First-principles data

Task: estimate the LAK with a full core hole on r2SCAN geometries result for an O atom (of a hydroxyl; neighbours Ga at 2.02 Å (which has 5 O), Ga at 2.15 Å (5 O), In at 2.32 Å (6 O); H at 0.991 Å; 0.99 Å from the defect) at interstitial H (charge +1; as a hydroxyl; nearest metals Ga at 2.5 Å, Ga at 2.6 Å, In at 2.8 Å, Ga at 2.8 Å and Ga at 2.8 Å) in amorphous In-Ga oxide (In:Ga = 1:5) (1 eV broadening, energy scale calibrated to ZnO's measured peak) (remark: not checked against measurements; a learned potential made the glass; includes a lasting rearrangement of the glass).
Answer: peak absorption cross section at the oxygen K edge (1st peak out of 2) 1.22 Mb and σ_peak (O K-edge, 2nd of 2 peaks) 1.04 Mb

Task: estimate the r2SCAN with half a core hole result for an O atom (neighbours Ga at 1.84 Å (which has 4 O), Zn at 1.96 Å (4 O), In at 2.16 Å (5 O), Zn at 2.18 Å (5 O)) in InGaZnO₄ in a low-density amorphous state at 5.53 g/cm³ (quenched, defect-free, sample ID 6, 1 eV broadening applied, energy calibrant: measured ZnO peak) (remark: not checked against measurements; a learned potential made the glass).
Answer: peak absorption cross section at the oxygen K edge (1st peak out of 2) 1.47 Mb and σ_peak (O K-edge, 2nd of 2 peaks) 0.56 Mb